Hf-O cleavage reaction in the wet etch of Hf silicate by aqueous HF2⁻ (model cluster Hf(OH)3-OSi(OH)3), with 3 extra explicit water molecules and 1 M etchant, route where the new group first attaches to the metal; ωB97M-V/SMD//B3LYP-D4 (remark: this method missed its lab check; includes the metal's uptake of water; the metal may hold too few waters; forms with a further bridge, which can be much lower, were left out); electronic energy of the second transition state (formation of the Hf–F bond) with respect to the isolated reactants -168.2 kJ/mol
HO2⁻-induced Ti–O scission in Ti(OH)3-OTi(OH)3 (a cluster mimicking TiO2) in aqueous medium via a pathway that preserves the reagent's O–O bond, with 3 extra explicit water molecules and 1 M etchant, route where the new group first attaches to the metal; ωB97M-V/SMD//B3LYP-D4 (remark: this method missed its lab check; includes the metal's uptake of water; the metal may hold too few waters; forms with a further bridge, which can be much lower, were left out); relative electronic energy of TS2 (H transfer, separated reactants as zero) -117.1 kJ/mol; electronic energy of the third transition state (hydrogen transfer) with respect to the separated reactants -131.6 kJ/mol
cleavage of the Si–O bond by aqueous F⁻ in the Si(OSiH3)2F-OSiH3 cluster model of SiO2, associative pathway, 3 additional explicit waters, etchant concentration 1 mol/L; ωB97M-V/SMD//B3LYP-D4 (remark: this method missed its lab check; no saddle was found, so a constrained structure stands in for it); E_el(TS2, Si–O cleavage) − E_el(separated reactants) -5.9 kJ/mol
aqueous reaction Si(CH3)(OH)2-CH3 + H2O (Si–C cleavage, low-k organosilicate cluster model), dissociative (D) path, 3 added explicit waters, pure H2O; ωB97M-V/SMD//B3LYP-D4 (remark: this method missed its lab check; no saddle was found, so a constrained structure stands in for it); electronic energy of the second transition state (formation of the Si–O bond) with respect to the isolated reactants 86.4 kJ/mol